{"formula": "TiNb2N3", "sg": "P63mc", "xc": "HSE12+SOC", "calculated band gap [eV]": 0.00}